Simulation summary

Sn₆Pb₂Se₇S in Cm | r2SCAN+rVV10 | hole conductivity effective mass (directional harmonic mean): 0.175 m0 | PbSn₃S₄–PbSn₃Se₄ mixing energy (Pm endmembers as reference): 1.924 meV per atom
InScSr, (100)-oriented film, thickness t ≈ 7 Å (ordered-cell indices), Mg substitution at the outermost In sites | PBEsol | E_vac − E_F: 3.0 eV